[r2SCAN+rVV10] Cl-adsorbed GaAs(110) (θ = 5.9 Cl/nm², initially adsorbate-free surface), removal of one surface atom as GaCl(g), lateral cell area of 1.35 nm² (remark: not checked against measurements; a rebuilt layer, which a real surface needn't reach; an upper bound): removal energy (at the easiest site found, with any ligands taken from the surface) = 2.66 eV
[rev-vdW-DF2//r2SCAN+rVV10] rearranged OH-bearing amorphous InGaZnO₄ surface at an adsorbed HCl coverage of 6.9 nm⁻², removal of one surface atom as ZnCl2(g), lateral cell area of 1.16 nm² (remark: not checked against measurements; a rebuilt layer, which a real surface needn't reach; an upper bound; one patch of a glass that a learned potential made): removal energy (at the easiest site found, with any ligands taken from the surface) = 1.38 eV
[rev-vdW-DF2//r2SCAN+rVV10] initially bare Si0.5Ge0.5(100), with buckled dimers (p(2×2)), after adsorbing 6.5 HCl per nm², removal of one surface atom as GeH(g), lateral cell area of 1.23 nm² (remark: not checked against measurements; a rebuilt layer, which a real surface needn't reach; an upper bound; one random arrangement of the alloy): removal energy (at the easiest site found, with any ligands taken from the surface) = 4.37 eV
[rev-vdW-DF2//r2SCAN+rVV10] initially bare Pd(111), after adsorbing 15.3 H per nm², removal of one surface atom as Pd(g), 0.79 nm² cell (remark: not checked against measurements; an upper bound; its electronic state is in doubt; r2SCAN+rVV10's magnetism here may be an artefact): removal energy (at the easiest site found, with any ligands taken from the surface) = 5.16 eV
[r2SCAN+rVV10] initially bare monoclinic ZrO2(-111), after adsorbing 3.0 HF per nm², removal of one surface atom as ZrF4(g), 1.33 nm² cell (remark: not checked against measurements; a rebuilt layer, which a real surface needn't reach; an upper bound): removal energy (at the easiest site found, with any ligands taken from the surface) = 7.34 eV
[RPBE//r2SCAN+rVV10] initially bare NiAl(110), after adsorbing 8.7 F per nm², removal of one surface atom as NiF2(g), 0.92 nm² cell (remark: not checked against measurements; a rebuilt layer, which a real surface needn't reach; an upper bound): removal energy (at the easiest site found, with any ligands taken from the surface) = 6.48 eV
[rev-vdW-DF2//r2SCAN+rVV10] hydroxylated α-Al₂O₃(0001) (15.3 nm⁻² bridging OH) with 4.4 nm⁻² adsorbed HF, removal of one surface atom as AlF3(g), lateral cell area of 1.37 nm² (remark: not checked against measurements; a rebuilt layer, which a real surface needn't reach; an upper bound): removal energy (at the easiest site found, with any ligands taken from the surface) = 4.04 eV
[r2SCAN+rVV10] copper (110) surface, bare before adsorption, with 1.4 × 10¹⁴ H atoms/cm² adsorbed, removal of one surface atom as Cu(g), lateral cell area of 0.72 nm² (remark: not checked against measurements; an upper bound): removal energy (at the easiest site found, with any ligands taken from the surface) = 4.51 eV
[RPBE//r2SCAN+rVV10] rhodium (100) surface, bare before adsorption, with 27.9 × 10¹⁴ O atoms/cm² adsorbed, removal of one surface atom as RhO2(g), lateral cell area of 1.15 nm² (remark: not checked against measurements; a rebuilt layer, which a real surface needn't reach; an upper bound): removal energy (at the easiest site found, with any ligands taken from the surface) = 3.81 eV
[HSE06//r2SCAN+rVV10] surface formed by adsorbing HCl on bare MgO(100) at an areal density of 11.4 nm⁻², removal of one surface atom as MgCl2(g), lateral cell area of 1.41 nm² (remark: not checked against measurements; a rebuilt layer, which a real surface needn't reach; an upper bound): removal energy (at the easiest site found, with any ligands taken from the surface) = 2.39 eV
[RPBE//r2SCAN+rVV10] (0001)-oriented 4H-SiC bearing a single OH on every first-layer Si, following ligand exchange of OH for Cl at an areal density of 6.1 × 10¹⁴ cm⁻², removal of one surface atom as CCl4(g), lateral cell area of 0.98 nm² (remark: not checked against measurements; an upper bound; on the hexagonally stacked one of this polytype's two terraces; the starting surface has a lower form): removal energy (at the easiest site found, with any ligands taken from the surface) = 10.57 eV
[HSE06//r2SCAN+rVV10] initially clean m-HfO₂(001) with 11.4 HBr/nm² adsorbed (rearranged structure), removal of one surface atom as H2O(g), lateral cell area of 1.05 nm² (remark: not checked against measurements; a rebuilt layer, which a real surface needn't reach; an upper bound): removal energy (at the easiest site found, with any ligands taken from the surface) = 1.48 eV
[HSE06//r2SCAN+rVV10] Si(110) with one H on every top Si atom after H→Cl exchange of 4.8 per nm², removal of one surface atom as SiCl(g), lateral cell area of 1.25 nm² (remark: not checked against measurements; an upper bound): removal energy (at the easiest site found, with any ligands taken from the surface) = 5.26 eV
[RPBE//r2SCAN+rVV10] initially bare Ir(111), after adsorbing 7.9 F per nm², removal of one surface atom as IrF6(g), 0.76 nm² cell (remark: not checked against measurements; an upper bound): removal energy (at the easiest site found, with any ligands taken from the surface) = 3.87 eV
[HSE06//r2SCAN+rVV10] rearranged model of free-OH-bearing amorphous SiO₂ with HCl adsorbed at an areal density of 5.5 nm⁻², removal of one surface atom as H2O(g), lateral cell area of 1.45 nm² (remark: not checked against measurements; a rebuilt layer, which a real surface needn't reach; an upper bound; one patch of a glass that a learned potential made): removal energy (at the easiest site found, with any ligands taken from the surface) = 0.44 eV
[rev-vdW-DF2//r2SCAN+rVV10] (0001) face of beta-Si₃N₄ bearing, per square nanometer, 6.0 F and 6.0 NH, then modified by adsorption of 2.7 HF per square nanometer, removal of one surface atom as NH3(g), lateral cell area of 1.50 nm² (remark: not checked against measurements; a rebuilt layer, which a real surface needn't reach; an upper bound): removal energy (at the easiest site found, with any ligands taken from the surface) = 6.79 eV
[RPBE//r2SCAN+rVV10] initially bare InP(110), after adsorbing 1.4 F per nm², removal of one surface atom as InF(g), 1.47 nm² cell (remark: not checked against measurements; an upper bound): removal energy (at the easiest site found, with any ligands taken from the surface) = 1.49 eV
[rev-vdW-DF2//r2SCAN+rVV10] ruthenium (0001) surface, bare before adsorption, with 7.9 × 10¹⁴ O atoms/cm² adsorbed, removal of one surface atom as RuO3(g), lateral cell area of 0.76 nm² (remark: not checked against measurements; an upper bound): removal energy (at the easiest site found, with any ligands taken from the surface) = 8.24 eV
[HSE06//r2SCAN+rVV10] AlN(10-10), with one OH on each top Al and one H on each top N, after replacing 6.5 OH per nm² by F, removal of one surface atom as AlF3(g), lateral cell area of 0.93 nm² (remark: not checked against measurements; an upper bound; the starting surface has a lower form): removal energy (at the easiest site found, with any ligands taken from the surface) = 7.20 eV
[RPBE//r2SCAN+rVV10] O-adsorbed TiN(100) (θ = 2.8 O/nm², initially adsorbate-free surface), removal of one surface atom as TiO(g), lateral cell area of 0.71 nm² (remark: not checked against measurements; a rebuilt layer, which a real surface needn't reach; an upper bound): removal energy (at the easiest site found, with any ligands taken from the surface) = 5.98 eV
[RPBE//r2SCAN+rVV10] Cl/Ge(100), coverage 6.3 Cl nm⁻², adsorbed on the clean p(2×2) buckled-dimer reconstruction, removal of one surface atom as GeCl2(g), lateral cell area of 1.28 nm² (remark: not checked against measurements; an upper bound): removal energy (at the easiest site found, with any ligands taken from the surface) = 1.76 eV
[r2SCAN+rVV10] initially bare GaN(10-10), after adsorbing 4.1 HCl per nm², removal of one surface atom as NH3(g), 0.99 nm² cell (remark: not checked against measurements; an upper bound): removal energy (at the easiest site found, with any ligands taken from the surface) = 6.19 eV
[rev-vdW-DF2//r2SCAN+rVV10] initially bare Al(111), after adsorbing 7.3 S per nm², removal of one surface atom as Al(g), 0.83 nm² cell (remark: not checked against measurements; a rebuilt layer, which a real surface needn't reach; an upper bound): removal energy (at the easiest site found, with any ligands taken from the surface) = 3.56 eV
[RPBE//r2SCAN+rVV10] molybdenum (110) surface, bare before adsorption, with 14.3 × 10¹⁴ S atoms/cm² adsorbed, removal of one surface atom as MoS(g), lateral cell area of 0.84 nm² (remark: not checked against measurements; a rebuilt layer, which a real surface needn't reach; an upper bound): removal energy (at the easiest site found, with any ligands taken from the surface) = 5.04 eV